With PBEsol, we obtain for SrMnSbF (P4/nmm) (+1.5% uniaxial strain along [001]) a computed band gap of 0.31 eV.
Measurements on FePt3 (Cu3Au type, Pm-3m) at ambient pressure find an ordered moment of 3.3 μB (for Fe, 0 K, saturation moment). Calculations on FePt3 (P4/mmm) (at 3 GPa) with PW91 yield a density of states within about 0.4 eV of the Fermi level of 0.987 states/eV per atom and a largest spin moment on one atom of 3.141 μB.
With rev-vdW-DF2, we obtain for Ge₄SSeTe₂ (Pm) (remark: doubtful: the gap is so narrow that the bands may be inverted) a hole mass (harmonic mean over directions) of 0.205 m_e.
Calculations on GeSi₃C₃Sn (P3m1) with WC yield a density of states within about 0.2 eV of the Fermi level of 0.153 states/eV per atom.
Calculations on MgCdZnTe3 (P3m1) with WC yield a volume of 31.6 Å³ per atom.
Experimentally, unstrained CdS (P63mc) has a band gap of 2.4 eV (295 K). Calculations on wurtzite CdS (P63mc) (+1.6% biaxial strain in the (0001) plane) with GW (G0W0 from PBE) yield a computed band gap of 1.82 eV.
With LDA, we obtain for Fe₃CoPd₃ (I4mm) a density of states within about 0.2 eV of the Fermi level of 0.858 states/eV per atom, a spin polarisation near the Fermi level of -52.75 % and a largest spin moment on one atom of 2.758 μB.
Calculations on ordered MgS₀.₅Se₀.₅ (P3m1) (under uniaxial strain of +1% in the [0001] direction) with GW (G0W0 from PBE) yield a computed smallest direct gap of 4.370 eV.